DFT results

unpassivated silicon (100) in the p(2×2) tilted-dimer structure, Si atom (in Cl5Si2; bonded to 2 Cl and Si, and to Si of the surface) of reacted Si2Cl6 (split into Cl5Si2 (on Si) and Cl (on Si)), coverage 0.85 per nm²; HSE06 ΔSCF on r2SCAN+rVV10 geometries (remark: its lab check passed, but had no case like this; other products may be lower); binding energy Eb of the silicon 2p3/2 level with respect to the vacuum level of the surface without adsorbates (calibrated to one measured line) 106.83 eV; Si 2p3/2 CLS relative to the substrate component 2.53 eV
am-SiO2 with a surface OH concentration of 4.1 per nm², Si atom (in a molecule with no bond to the surface; bonded to 4 O) of intact adsorbed Si(OEt)4, coverage 0.69 per nm²; r2SCAN ΔSCF on r2SCAN+rVV10 geometries (remark: its lab check passed, but had no case like this; one small patch, and a learned potential made the glass; the surface is metastable, as it has a lower form); binding energy Eb of the silicon 2p3/2 level with respect to the vacuum level of the surface without adsorbates (calibrated to one measured line) 108.00 eV; Si 2p3/2 CLS relative to the substrate component -0.86 eV; ΔBE_initial(Si 2p3/2) vs. substrate peak -0.90 eV; relaxation contribution to the Si 2p3/2 chemical shift with respect to the substrate peak 0.04 eV